MS-PBEl run on rhombohedral Cd4 S2 Se3 Zn1 in No. 160 finished: formation energy = -0.57 eV per atom
PBEsol run on monoclinic Al4 In1 P2 Sb3 in No. 8 finished: formation energy = -0.23 eV per atom
HSE06 run on orthorhombic Mo1 Nb1 V6 in No. 38 (remark: doubtful: it includes the strain energy of another functional's geometry) finished: formation energy = 0.00 eV per atom
HSE06 run on Na2ScO6I in R-3 finished: formation energy = -1.69 eV per atom
HSE06 run on AlAsO4 in I-4 finished: formation energy = -2.12 eV per atom; vs measured: AlAsO4 (P3121): formation enthalpy -1431.1 kJ/mol (298.15 K)
HSE06 run on Gd2AsN in P4/mmm finished: formation energy = -1.20 eV per atom
r2SCAN run on Ba3Sc2WO9 in P-3m1 finished: formation energy = -3.33 eV per atom
MACE-MPA-0 (machine-learned potential) run on tetragonal Ag1 O1 Sc1 Se1 in No. 129 finished: formation energy = -1.81 eV per atom
HSE06 run on InGa4P3As2 in Imm2 finished: formation energy = -0.45 eV per atom
HSE06+D3(BJ) run on monoclinic Cl4 Na1 O1 V1 in No. 5 finished: formation energy = -1.65 eV per atom
PET-MAD-S 1.6 (machine-learned potential) run on trigonal Cu2 La1 Si2 Y1 in No. 164 finished: formation energy = -0.72 eV per atom
PBEsol run on tetragonal Ba1 In4 N4 Sr3 in No. 107 finished: formation energy = -0.49 eV per atom
PET-OMAD-S (machine-learned potential) run on monoclinic C1 Ti1 W1 in No. 8 finished: formation energy = -0.53 eV per atom
PET-OMat-S (machine-learned potential) run on tetragonal Al5 As1 N4 in No. 119 finished: formation energy = -1.05 eV per atom
HSE06 run on tetragonal Bi1 In1 O8 V2 in No. 119 finished: formation energy = -2.02 eV per atom
TPSS run on orthorhombic As3 B1 Ga2 in No. 44 (remark: doubtful: it includes the strain energy of another functional's geometry) finished: formation energy = -0.12 eV per atom
LAK run on rhombohedral In1 N1 Y2 in No. 166 finished: formation energy = -1.15 eV per atom
HSE06 run on Sc3B4 in Immm (remark: doubtful: it includes the strain energy of another functional's geometry) finished: formation energy = -0.72 eV per atom
BEEF-vdW run on monoclinic S1 Se2 Sn3 in No. 15 finished: formation energy = -0.46 eV per atom
rSCAN run on hexagonal diyttrium carbide in No. 194 (remark: doubtful: it includes the strain energy of another functional's geometry) finished: formation energy = -0.44 eV per atom
HSE06 run on tetragonal Br1 F5 Mn1 Rb2 in No. 107 (remark: doubtful: it includes the strain energy of another functional's geometry) finished: formation energy = -2.50 eV per atom
HSE06 run on HfTiV4 in F-43m finished: formation energy = 0.12 eV per atom
PBEsol+D3(BJ) run on hexagonal Ag1 Cu1 K2 Te2 in No. 187 (remark: doubtful: it relaxed to a cell whose proportions differ from the given one's by over 8%) finished: formation energy = -0.49 eV per atom
TM run on rhombohedral Al1 Fe2 Ni2 in No. 166 finished: formation energy = -0.22 eV per atom